{"compound": "YScCO", "space_group": "P63mc", "method": "GGA-PBEsol", "elastic Debye temperature [K]": 514.1}
{"compound": "Nb3Al5", "space_group": "Fmm2", "method": "GGA-PBEsol", "elastic Debye temperature [K]": 419.9}
{"compound": "WCu2Ag", "space_group": "P4/mmm", "method": "GGA-PBEsol", "elastic Debye temperature [K]": 312.0}
{"compound": "Pt2Pd2Hg", "space_group": "Immm", "method": "GGA-PBEsol", "elastic Debye temperature [K]": 232.8}
{"compound": "MgNi2Al", "space_group": "P4/mmm", "method": "GGA-PBEsol", "elastic Debye temperature [K]": 457.8}
{"compound": "LaNiCu2", "space_group": "R3m", "method": "GGA-PBEsol", "elastic Debye temperature [K]": 259.2}
{"compound": "In2SiGeO7", "space_group": "Imma", "method": "GGA-PBEsol", "elastic Debye temperature [K]": 577.8}
{"compound": "HfZrO4", "space_group": "P2/c", "method": "GGA-PBEsol", "elastic Debye temperature [K]": 358.7}